intermetallic Mg7In4Sn (P-3m1) | r²SCAN | ε1 at 633 nm: -28 | imaginary permittivity ε″ at 633 nm: 18
intermetallic Ag4Au5Zn (P4/mmm) | r²SCAN | ε1 at 633 nm: -16 | imaginary permittivity ε″ at 633 nm: 3.1
intermetallic Ti2MnRu (Fm-3m) | r²SCAN | ε1 at 633 nm: 6.5 | imaginary permittivity ε″ at 633 nm: 22
intermetallic NbFeAl2 (P4/mmm) | r²SCAN | ε1 at 633 nm: 3.5 | imaginary permittivity ε″ at 633 nm: 20